SnTa₄C₂As in P-6m2, #187, (11-20) slab, d_slab = 4.9 Å
functional: hybrid DFT (HSE06)
computed band-gap energy: 0.0 eV